Crystal & Case & Functional & Remark & Result \\
\hline
O-site F dopant in low-density a-InGaZnO$_{4}$ (5.24 g/cc) & at an O site originally bonded to Ga at 1.82 Å, Ga at 1.89 Å, Zn at 2.03 Å & HSE06 (relaxed in HSE06) & a learned potential made the glass; not checked against measurements; one site in one model & O vacancy filling energy relative to ½F$_{2}$ (q = 0 empty, q = +1 filled, E$_{F}$ at the CBM, negative if exothermic) -4.68 eV; O vacancy filling energy relative to ½F$_{2}$ (q = +2 empty, q = +1 filled, E$_{F}$ at the CBM, negative if exothermic) -4.30 eV \\
α-cristobalite SiO2(101) with 4.9 NH2 per nm² & band of the rock of CH3 bonded to Si (the highest in wavenumber of 3 such; 3 modes per cell) at the reacting site after the step N-H* + SiMe3(NMe2) → N-SiMe3* + HNMe2, 1.6 nm² cell & PBEsol & not checked against measurements; one of several forms of this termination; the product may have lower forms; rough, from few k-points & I$_{IR}$ per cell (in-plane, x + y) 410 km/mol \\